Calculated properties

Within G0W0 from r2SCAN, before the exciton, barium strontium niobium oxide (Ba3SrNb2O9) (P-3m1, No. 164) is found to have a calculated band gap by G0W0, before the exciton of 4.91 eV.
the TiZn8Si7Sb16 (213) surface (I-4, No. 82) was studied in r²SCAN, where its surface energy equals 0.65 J/m².
A (30-31) slab of Eu-Zn compound EuZn5 (P6/mmm, No. 191) was studied in r2SCAN+rVV10, where its surface energy equals 1.30 J/m².
magnesium vanadium oxide (Mg4VO5) (C2/m, No. 12) was studied in r2SCAN+U, where its net magnetic moment equals 0.00 μB per atom.
A neutral Co vacancy in CrCoPt2 (P4/mmm) (Co-rich) was studied in r²SCAN, where its formation energy equals 0.97 eV.
Within r2SCAN+rVV10, the C6O2F4 (101) surface (P21/c, No. 14) is found to have a surface energy of 0.14 J/m².
Within rev-vdW-DF2, Sb2SiTe4 (R-3m) is found to have a net magnetic moment of 0.00 μB per atom.
Within the study of doping limits (r2SCAN+rVV10, against HSE06's band edges), tetradymite-type Bi2Te2Se (R-3m) is found to have a n-type doping limit below the conduction-band bottom of -0.275 eV and a p-type doping limit above the valence-band top of -0.16 eV.